Simulation summary

[PBEsol] YLuGe2O7 (C2): harmonic mean of the directional hole effective masses = 2.193 m₀, Voigt–Reuss–Hill shear modulus = 46.70 GPa, Young's modulus (Voigt–Reuss–Hill average) = 125.1 GPa, Poisson's ratio from the Hill-averaged bulk and shear moduli = 0.340, longitudinal acoustic velocity (polycrystalline average) = 5.790 km/s, S-wave velocity of the polycrystalline material = 2.854 km/s
[r²SCAN] Ir7V (Fm-3m, #225): a = 7.655 Å, ρ = 20.68 g/cm^3, average nearest-neighbor distance = 2.706 Å
[MACE-MPA-0 (machine-learned potential)] FeV2 (P-3m1, #164): average volume per atom = 12.4 A^3/atom
[PET-MAD-S 1.6 (machine-learned potential)] C4Si3Ti (R3m, #160), 16 GPa: κ_l,avg (300 K) = 210.4 W/m·K, 300 K lattice thermal conductivity (LTC) transverse to the c axis = 271.3 W/m·K, lattice thermal conductivity (κ_xx + κ_yy + κ_zz)/3 at room temperature with one isotope per element = 251.4 W/m·K
[HSE06] BiLuO8PY (I-4m2, #119): theoretical E_g^dir = 2.964 eV
[HSE12s] ordered Ba0.5Ca0.5WO4 (I-4, #82): theoretical band gap E_g = 5.95 eV
[r²SCAN] Fr2CsI3Cl6 (C2/m): ω_max(Γ) of the simulation cell = 261.5 1/cm, FrICl2–CsICl2 mixing energy (R-3m endmembers as reference) = 0.217 meV per atom
[PET-OMat-S (machine-learned potential)] BIn3PSb3 (R3m, #160): elastic stiffness c44 = 20.59 GPa, Poisson's ratio from the Hill-averaged bulk and shear moduli = 0.307, Vickers hardness predicted by an empirical model = 3.229 GPa, longitudinal acoustic velocity (polycrystalline average) = 3.794 km/s, S-wave velocity of the polycrystalline material = 2.000 km/s, Θ_D (elastic) = 216.3 K
[PBEsol] AsGa5InSb5 (P3m1, #156) (remark: without LO-TO splitting): ω_max(Γ) = 244 1/cm
[r²SCAN] cubic NSc: Voigt–Reuss–Hill shear modulus = 168.4 GPa, Young's modulus (Voigt–Reuss–Hill average) = 400.0 GPa, elastic stiffness c11 = 419.1 GPa, elastic stiffness c12 = 110.1 GPa, elastic stiffness c44 = 178.5 GPa
[PBEsol] KSe2Y (R3m, #160): lowest zone-center optical phonon frequency (negative if imaginary) = 91.48 1/cm, mean high-frequency relative permittivity = 5.645, κ_l,avg (300 K) = 3.868 W/m·K, 300 K lattice thermal conductivity (LTC) transverse to the c axis = 5.002 W/m·K, c-axis component of the lattice thermal conductivity tensor at room temperature = 1.599 W/m·K, lattice thermal conductivity (κ_xx + κ_yy + κ_zz)/3 at room temperature with one isotope per element = 3.940 W/m·K
[r²SCAN] AlCHfSc2 (P4/mmm, #123): c-axis resistivity–mean free path product = 17.31 10⁻¹⁶ Ω m²
[r²SCAN] BaAl2SiSe6 (P1): mean high-frequency relative permittivity = 5.450, polarization-averaged long-wavelength refractive index = 2.335
[vdW-DF-cx] Cu2Sb (P4/nmm) (remark: doubtful: it includes the strain energy of another functional's geometry): ΔH_f = 0.07 eV atom⁻¹ [expt.: formation enthalpy = -2.74 kcal/mol (298 K)]
[PBEsol] BiGa4PSb2 (R3m, #160): average volume per atom = 27.1 A^3/atom
[r²SCAN] kesterite Cu2S4SnZn: theoretical band gap E_g = 0.47 eV